Simulation summary

gaseous GeF3(NCMe), name: (acetonitrile)trifluorogermanium
functional: ωB97M-V//ωB97X-D3(BJ)
remark: not checked against measurements
adiabatic electron affinity (the anion is in loosely held pieces): 4.12 eV